{"compound": "monoclinic AlGePSr₂", "space_group": "P2₁/m", "system": "(0 1 0) facet, 8.5 Å film", "method": "HISS", "ionization potential (IP) [eV]": 3.10}